Simulation summary

compound & space group & case & functional & remark & result \\
\hline
VZrP & Pnma & (100) plane strained biaxially by -0.5% & DFT-PBEsol & - & near-Fermi-level density of states (DOS, window half-width ≈ 0.4 eV) 0.501 states/eV per atom; elastic strain energy 0.966 meV/atom; average in-plane normal stress (+ tensile, − compressive) -1.760 GPa \\
Ni3Sb2PBr & C2 & +2.25% uniaxial strain along [100] & DFT-r2SCAN & - & near-Fermi-level density of states (DOS, window half-width ≈ 0.4 eV) 0.479 states/eV per atom \\
Ag3Co3Sn2 & R3m & no spin & DFT-PBEsol & - & near-Fermi-level density of states (DOS, window half-width ≈ 0.4 eV) 1.044 states/eV per atom \\
Co$_6$FeCrSi$_8$ & R3 & - & DFT-PBE & doubtful & near-Fermi-level density of states (DOS, window half-width ≈ 0.4 eV) 0.676 states/eV per atom; near-E$_F$ spin polarization -25.96 % \\
MnCu$_3$ & Pmmm & (001) plane strained biaxially by -1.5% & DFT-PBEsol & - & near-Fermi-level density of states (DOS, window half-width ≈ 0.4 eV) 0.629 states/eV per atom; max. atomic spin moment m$_s$ 3.204 μB; elastic strain energy 4.893 meV/atom; average in-plane normal stress (+ tensile, − compressive) -4.086 GPa \\
PbAlAu$_2$O$_4$ & P$\bar{6}$m2 & (0001) plane strained biaxially by +3% & DFT-r2SCAN & - & near-Fermi-level density of states (DOS, window half-width ≈ 0.4 eV) 0.225 states/eV per atom \\
Mo$_2$WTaSi$_8$ & Pmmm & - & DFT-r2SCAN & - & near-Fermi-level density of states (DOS, window half-width ≈ 0.4 eV) 0.203 states/eV per atom \\
VTi$_2$WO$_8$ & C222 & - & DFT-PBE & - & near-Fermi-level density of states (DOS, window half-width ≈ 0.4 eV) 0.460 states/eV per atom; near-E$_F$ spin polarization 44.90 %; max. atomic spin moment m$_s$ 1.721 μB \\
Mo$_2$WTaN$_4$ & P3m1 & - & DFT-r2SCAN & - & near-Fermi-level density of states (DOS, window half-width ≈ 0.4 eV) 0.393 states/eV per atom \\
Ru$_8$GeSi$_7$ & Cm & - & DFT (LDA) & - & near-Fermi-level density of states (DOS, window half-width ≈ 0.4 eV) 0.656 states/eV per atom \\
TiHf$_2$N$_3$ & P2/m & - & rSCAN & - & near-Fermi-level density of states (DOS, window half-width ≈ 0.4 eV) 0.373 states/eV per atom \\
VTa$_3$C$_4$ & P2$_1$/m & - & LAK & - & near-Fermi-level density of states (DOS, window half-width ≈ 0.4 eV) 0.351 states/eV per atom \\
NbTi$_5$N$_6$ & C2/m & +3% biaxial strain parallel to (001), zero out-of-plane strain & DFT-PBEsol & - & near-Fermi-level density of states (DOS, window half-width ≈ 0.4 eV) 0.451 states/eV per atom; elastic strain energy 36.62 meV/atom; average in-plane normal stress (+ tensile, − compressive) 19.01 GPa \\
Al$_2$In$_4$N$_3$As$_3$ & Pmm2 & (001) plane strained biaxially by -3% & DFT-PBEsol & - & near-Fermi-level density of states (DOS, window half-width ≈ 0.4 eV) 0.214 states/eV per atom; average in-plane normal stress (+ tensile, − compressive) -2.833 GPa \\
VTi$_3$Si$_8$ & C222 & (001) plane strained biaxially by +2% & DFT (LDA) & - & near-Fermi-level density of states (DOS, window half-width ≈ 0.4 eV) 0.360 states/eV per atom \\
SnTe2 & Fd-3m & - & PBE+D3 & - & near-Fermi-level density of states (DOS, window half-width ≈ 0.4 eV) 0.624 states/eV per atom \\
MnNi & P4/mmm & - & DFT-PBE & doubtful: the run may have ended in a false, metastable or unconverged electronic or spin state & near-Fermi-level density of states (DOS, window half-width ≈ 0.4 eV) 0.837 states/eV per atom; max. atomic spin moment m$_s$ 3.344 μB \\
MoPbO$_3$ & Pm$\bar{3}$m & at the lattice parameters of PbBiO$_3$ & DFT (LDA) & - & near-Fermi-level density of states (DOS, window half-width ≈ 0.4 eV) 0.627 states/eV per atom \\
Co$_8$AlTa$_2$Ti & P3m1 & - & DFT-PBEsol & - & near-Fermi-level density of states (DOS, window half-width ≈ 0.4 eV) 1.246 states/eV per atom; near-E$_F$ spin polarization -12.55 %; max. atomic spin moment m$_s$ 0.547 μB \\
LuBa2Cu3O6 & P4/mmm & +2.4% uniaxial strain along [001], other dimensions held & SCAN & doubtful & near-Fermi-level density of states (DOS, window half-width ≈ 0.4 eV) 0.233 states/eV per atom \\
Pt$_2$S$_2$SeTe & P3m1 & - & DFT-PBE & - & near-Fermi-level density of states (DOS, window half-width ≈ 0.4 eV) 0.555 states/eV per atom \\
AlB$_7$N$_6$P$_2$ & Pm & under an applied pressure of 0.5 GPa & PBE+D3(BJ) & - & near-Fermi-level density of states (DOS, window half-width ≈ 0.4 eV) 0.117 states/eV per atom \\
Ti$_3$ZrHf$_2$N$_6$ & Cm & (001) plane strained biaxially by +2% & rev-vdW-DF2 & - & near-Fermi-level density of states (DOS, window half-width ≈ 0.4 eV) 0.381 states/eV per atom; elastic strain energy 12.88 meV/atom; average in-plane normal stress (+ tensile, − compressive) 9.379 GPa \\
Si$_8$CGe$_7$ & Amm2 & uniaxial strain ∥ [100]: -1% & DFT-r2SCAN & - & near-Fermi-level density of states (DOS, window half-width ≈ 0.4 eV) 0.045 states/eV per atom; elastic strain energy 1.061 meV/atom; applied uniaxial stress (σ > 0 for tension) -1.677 GPa \\